First-principles data

r2SCAN on HSE06 geometries run on aluminum nitride, sulfur–hafnium defect pair (S_N–Hf_Al), charge +1, spin 1/2, about Cs symmetry, nucleus: Al with 4 N at 1.86 to 1.96 Å, 2.83 Å from the atom with the most spin (remark: the isotropic part lacks core polarization) finished: isotropic component of the aluminum-27 hyperfine interaction = 21.1 MHz, ²⁷Al dipolar hyperfine coupling b (A_∥ = a_iso + 2b) = 0.49 MHz